Calculated properties

## amorphous In-Ga-Zn oxide (In:Ga:Zn = 3:1:2), O atom (bonded to 3 In and 1 Zn; 2.76 Å from the defect) at an O vacancy holding one H (charge +1; as H on metal; the missing O was bonded to 3 In and 1 Zn; nearest metals Zn at 1.8 Å, In at 2.1 Å, In at 2.5 Å, In at 2.6 Å and Zn at 3.6 Å)
DFT (r2SCAN) results
remark: not checked against measurements; a learned potential made the glass; without the cell's charged background, about 0.2 eV higher per unit of positive charge; with the core hole its sign may differ
O 1s binding energy shift without final-state effects, relative to the O average in the defect-free film: 0.29 eV
change in the atom's initial-state O 1s binding energy on introducing the defect: 0.06 eV

## clean AlAs (110), reaction PH3(g) → PH2* + H* (dissociative adsorption; PH2 goes to the Al atom and H to the As atom) at two bonded surface atoms (bare Al and bare As), 1.36 nm² surface cell
r2SCAN+rVV10 results
transition-state interatomic distance of the P–Al bond made in the reaction: 2.38 Å
transition-state interatomic distance of the H–As bond made in the reaction: 1.74 Å
TS bond length of the P–H bond that is cleaved: 1.84 Å
lower bound on the imaginary frequency of the transition state: 843 1/cm

## heavily doped SiGe (F-43m) with 0.926% substitution of Si by P ([P] = 2.2×10²⁰ cm⁻³), ordered alloy, neutral dopants in a periodic supercell, undoped r2SCAN lattice parameters
DFT (r2SCAN) results
remark: not checked against measurements
shift of the Fermi level relative to the conduction band edge due to spin-orbit coupling (rigid-band undoped host, same electron count): 0.001 eV

## free pair of neutral silicon and lutetium atoms, lowest-energy state found, with respect to the isolated atoms
scalar-relativistic CCSD(T) results
remark: not checked against measurements
interaction energy at a separation of 1.1 Å: 76.20 eV
interaction energy at a separation of 1.2 Å: 48.94 eV
interaction energy at a separation of 1.3 Å: 31.60 eV
interaction energy at a separation of 1.4 Å: 20.49 eV
interaction energy at a separation of 1.5 Å: 13.25 eV
interaction energy at a separation of 1.6 Å: 8.416 eV

## atomic S adsorbate on a bare monoclinic ZrO₂(1̄11) slab, 0.75/nm² coverage
r2SCAN+rVV10 results
min. d(S–Zr), adsorbate S to surface Zr: 2.63 Å
min. d(S–O), adsorbate S to surface O: 1.72 Å

## clean TiN (100) facet, reaction [C2H6N]* + Mo(PhEt)2 → [C2H6N]Mo(PhEt)* + PhEt (Mo(PhEt)2 = bis(ethylbenzene)molybdenum) at a full inhibitor layer of bis(dimethylamino)dimethylsilane (bound by SiMe2(NMe2)2 → SiC4H12N* + C2H6N*; 1.1 per nm²), 1.78 nm² supercell
optB88-vdW//r2SCAN+rVV10 results
remark: not checked against measurements; from a constrained structure, not a true saddle; the true top may be higher
energy barrier with respect to the adsorbed state: 2.21 eV

## product complex of the gas-phase silylation IrCp(CO)2 + SiH4 → Ir(SiH3)(CO)2 + CpH, singlet spin state
PW6B95-D3(BJ)//ωB97X-D3(BJ) results
remark: not checked against measurements
enthalpy relative to the separated reactants at 298 K: -18.2 kJ/mol

## (101) surface of α-cristobalite SiO₂ with 4.9 NH₂ groups per nm², band of the Si-N stretch of NH2 bonded to Hf and Si (mixed with the motion of the slab's own bonds; 2 modes per cell) at the reacting site after the step N-H* + HfCl4 → N-HfCl3* + HCl, cell area 1.6 nm²
HSE06-D3(BJ) results
remark: such values missed their lab check in r2SCAN+rVV10; one of several forms of this termination; the product may have lower forms
mean harmonic wavenumber weighted by IR intensity: 837 1/cm

## hexagonal gallium(III) nitride, B-for-Ga substitution adjacent to a N self-interstitial, charge +1, spin 1, about Cs symmetry, nucleus: Ga with 4 N at 1.93 to 1.96 Å, 4.27 Å from the atom with the most spin, mean of 2 alike
r2SCAN on HSE06 geometries results
⁶⁹Ga quadrupole coupling constant: 6.86 MHz
integrated spin magnetization in the atom's Voronoi volume: 0.008 electrons

## HfCp2Cl2 adsorbed on bare Cu2O(111), molecular adsorption, coverage 0.81 nm⁻²
r2SCAN+rVV10 results
remark: not checked against measurements; partly dissociated, with a bond stretched by over 18%
adsorption energy (negative if bound): -2.83 eV

## bare (0001) face of ruthenium, (cyclopentadienyl)tris(dimethylamido)hafnium adsorbed on a full inhibitor layer of benzaldehyde (bound by benzaldehyde → C7H5O* + ½ H2; 2.5 per nm²), less one molecule per cell,, 1.57 nm² supercell
r2SCAN+rVV10 results
remark: not checked against measurements
adsorption energy of the intact molecule, negative when bound: -1.20 eV

## cubic Y2O3 (Ia-3), N on O's site next to interstitial H, in its lowest form at each charge
hybrid DFT (HSE06) results
remark: the pair may not be bound; the supercell may bias an open shell's anisotropy; not checked against measurements
hydrostatic strain-induced shift in formation energy for charge state q = +3 at ΔV/V = -1.5%, with EF at the valence band maximum: 140 meV
hydrostatic strain-induced shift in formation energy for charge state q = +3 at ΔV/V = +1.5%, with EF at the valence band maximum: -145 meV
E_f(ε) − E_f(0) for charge state q = +3 with EF at the VBM, biaxial strain ε = -2% in the (001) plane, most favorable orientation: 71 meV
E_f(ε) − E_f(0) for charge state q = +3 with EF at the VBM, biaxial strain ε = +2% in the (001) plane, most favorable orientation: -223 meV
E_form(ε = -1%) − E_form(ε = 0), uniaxial σ ∥ [110], q = +3, EF = EV, lowest-energy orientation: -10 meV
E_form(ε = +1%) − E_form(ε = 0), uniaxial σ ∥ [110], q = +3, EF = EV, lowest-energy orientation: -71 meV

## amorphous InGaZnO4 (cooled at 270 K/ps), 24 Zn atoms, defect-free, quenched sample 5
r2SCAN with semicore states results
remark: such values missed their lab check; a learned potential made the glass
absolute zinc-67 quadrupolar coupling C_Q averaged over all zinc atoms: 23.1 MHz
mean absolute ⁶⁷Zn quadrupolar coupling constant C_Q over the 21 sites coordinated by 4 O atoms: 23.0 MHz
mean absolute ⁶⁷Zn quadrupolar coupling constant C_Q over the 3 sites coordinated by 5 O atoms: 23.6 MHz

## free pair of neutral helium and niobium atoms, lowest state found, head-on (180° c.m. scattering), c.m. energies
scalar-relativistic ωB97M-V results
remark: not checked against measurements
minimum interatomic separation R_min in a collision at 1 eV: 1.612 Å
minimum interatomic separation R_min in a collision at 3 eV: 1.406 Å
minimum interatomic separation R_min in a collision at 10 eV: 1.156 Å
minimum interatomic separation R_min in a collision at 30 eV: 0.903 Å
minimum interatomic separation R_min in a collision at 100 eV: 0.639 Å
minimum interatomic separation R_min in a collision at 300 eV: 0.4422 Å

## substrate-free 1L 2H-MoTe₂ with one Se adatom
dielectric-dependent range-separated hybrid r2SCAN results
remark: a charge is only barely stable
equilibrium charge state at midgap: 0.00 e
upper limit of the stable charge-state range: 0.00 e
q_min (stable charge states): -1 e

## the aqueous cleavage of the Ge-Si bond of GeHF2-SiH3 (a cluster model of SiGe) by HF2⁻, 3 further explicit waters, etchant at 1 mol/L, associative path
ωB97M-V/SMD//B3LYP-D4 results
remark: this method missed its lab check; B3LYP-D4 and ωB97M-V disagree, so the saddle may be misplaced; ωB97M-V's barriers for Ge and SiGe are far above those from measured etch rates
gas-phase electronic contribution to the activation free energy at 25 °C: 51.4 kJ/mol
implicit solvation term in ΔG‡ (25 °C): 31.8 kJ/mol
ZPE contribution to ΔG‡ at 25 °C: 8.3 kJ/mol
thermal enthalpy term ΔH‡_therm of the Gibbs energy of activation at 25 °C: -1.9 kJ/mol
entropy term (-TΔS) of the free energy barrier at 25 °C: 58.7 kJ/mol